Calculated properties

aqueous cleavage of the Ge-O bond of Ge(GeH3)3-OH (a cluster model of germanium) by HF2⁻, 3 further explicit waters, etchant at 1 mol/L, associative path
functional: ωB97M-V/C-PCM//B3LYP-D4
remark: this method missed its lab check; the change with temperature is unreliable
log10 k (Eyring, per bond, k in s⁻¹, 80 °C, 1 M etchant): 4.7

cubic diamond (carbon), B–C complex (B_C–C_i), charge 0, spin 1/2, about Cs symmetry, nucleus: C with 3 C at 1.53 to 1.55 Å and 1 B at 1.57 Å, 2.29 Å from the atom with the most spin, mean of 2 alike
functional: r²SCAN on HSE06 geometries
remark: in a test radical the isotropic part was over 25% off the all-electron value
¹³C isotropic hyperfine parameter a_iso: 36.0 MHz
axial component b of the carbon-13 hyperfine tensor (A∥ = a + 2b): 3.99 MHz

Si at the Ir(111)/β-Si3N4(0001) coincidence interface, one solute atom per 1.60 nm², matched at 25:3 surface cells, rotated by 30°, Si3N4 strained by 3.2% and 3.2%
functional: RPBE
remark: the same calculation in r2SCAN missed its lab check; an idealized interface, with no sites tried inside the Si3N4; the fracture surfaces are metastable
Δ(2γ_int) per solute atom in the Rice-Wang model, solute on the Ir fracture surface (negative = embrittling): 0.51 eV

atomic N adsorbed on bare ZrN(100), coverage 0.73 per nm²
functional: r²SCAN+rVV10
sum of the net atomic Bader charges over the adsorbate: -1.42 e
work function shift upon adsorption: 0.51 eV
absolute net spin population of the adsorbate from Hirshfeld analysis: 0.00 Bohr magnetons

BCl3 adsorbed on Si(111), with one OH on each top Si atom, coverage 0.87 per nm², intact
functional: r²SCAN+rVV10
remark: an idealized termination; a bond of the surface opens; some Bader basins are ill defined
sum of the net atomic Bader charges over the adsorbate: 0.07 e

Zn2SnO4 (P4122) doped with 3.1×10^21 cm^-3 Ti on Zn sites (12.5% substitution), periodic array of neutral dopants, site beside 6 O, at the undoped r2SCAN lattice, no spin-orbit coupling
functional: TASK on r²SCAN geometries
remark: the same calculation in HSE06 missed its lab check; dopant states pin the Fermi level, so the carrier count is an estimate
m*_opt ∥ c (undoped host, rigid bands, same n): 0.555 m_0
free-carrier optical mass for light polarized perpendicular to c (rigid-band host, equal electron concentration): 0.545 m_0

gaseous NiCl2(OH2), name: aquadichloronickel
functional: binary-encounter-Bethe (BEB) theory on Hartree-Fock orbitals with an ωB97M-V threshold
remark: not checked against measurements
electron collisional ionisation rate coefficient in a Maxwellian plasma with kT_e = 2 eV: 2e-16 m³/s

beta-Ga2O3 (C2/m), Pt on Ga's site, charge +1, on the Ga site with 6 O at 1.94 to 2.07 Å, atom: Ga with 6 O at 1.91 to 2.13 Å, 3.1 Å from the defect
functional: DFT-r2SCAN
ground-state partial charge on gallium from Bader analysis: 1.99 e
defect-induced change in the Bader charge on gallium: -0.01 e